DFT results

Task: estimate the ωB97X-D3(BJ) result for the entrance-channel complex of the gas-phase NiCl2 + HBr → NiHBrCl2 oxidative addition (triplet multiplicity).
Answer: Br-H internuclear distance for the bond broken in going from reactants to products 1.43 Å, MBO of the Br–H bond that breaks in the reaction 0.95, Ni–Br distance (bond formed in the reaction) 2.53 Å, MBO(Ni–Br) for the bond formed during the reaction 0.42, Ni–H distance (bond formed in the reaction) 2.95 Å and MBO(Ni–H) for the bond formed during the reaction 0.00